1. the third transition state in the aqueous cleavage of the Ga-Sb bond of GaCl2(H2O)-SbH2 (a cluster model of GaSb) by H3PO4, 3 further explicit waters, etchant at 1 mol/L, a path on which the metal first binds the new group; at this point: Ga-O forms and Ga-Sb breaks: B3LYP-D4/C-PCM Ga(central)–Sb(leaving) bond length 2.710 Å, imag. freq. (abs. value) 64 1/cm, bond-forming Ga–O distance 2.861 Å, angle θ between the incipient bond and the bond to the leaving group (LG) 174 deg